Q: What does DFT-PBEsol give for Ti3CaBa2O9 in P4/mmm?
A: The lowest ω_opt(Γ) (< 0 if imaginary) is -157.0 cm⁻¹.

Task: estimate the DFT-PBE result for In2GaPSb2 in P3m1.
Answer: lowest ω_opt(Γ) (< 0 if imaginary) 40.23 cm⁻¹

Q: What does GFN1-xTB (tight binding) give for hexagonal-diamond Ge in P63/mmc (shear strain of +3% between the [1-100] and [0001] directions)?
A: The lowest ω_opt(Γ) (< 0 if imaginary) is 49.16 cm⁻¹.

Task: estimate the GFN1-xTB (tight binding) result for wurtzite GaAs in P63mc (with the lattice vectors of AlAs).
Answer: lowest ω_opt(Γ) (< 0 if imaginary) 31.63 cm⁻¹